Computed values

According to r2SCAN+rVV10, W on Mo's site in free-standing monolayer MoS2 (2H) under 2% biaxial tension (remark: a lower bound, as the guest's own compounds aren't counted; not checked against measurements) has an energy of formation when neutral, molybdenum-rich, taking tungsten from its bcc crystal of 0.21 eV and an energy of formation when neutral, sulfur-rich, taking tungsten from its bcc crystal of -2.53 eV.

At the rev-vdW-DF2 level, substitutional Cr on the Mo site of freestanding single-layer Janus MoSSe (2H phase) (remark: its spin or shape changed in this method; not checked against measurements) shows an E_f (q = 0) relative to bcc Cr and bcc Mo of 0.75 eV.

At the HSE06 level, substitutional defect Mg_S in an unsupported 2H-WS2 sheet one monolayer thick (remark: a lower bound, as the guest's own compounds aren't counted; not checked against measurements) shows an E^f[D^0] at the W-rich limit, with hcp Mg as the Mg reservoir of 2.07 eV and an E^f[D^0] at the S-rich limit, with hcp Mg as the Mg reservoir of 3.45 eV.

At the rev-vdW-DF2 level, the vanadium substitutional V_Sn in free-standing ML 1T-SnS2 (remark: a lower bound, as the guest's own compounds aren't counted; not checked against measurements) shows an energy of formation when neutral, tin-rich, taking vanadium from its bcc crystal of -0.62 eV and an energy of formation when neutral, sulfur-rich, taking vanadium from its bcc crystal of -1.73 eV.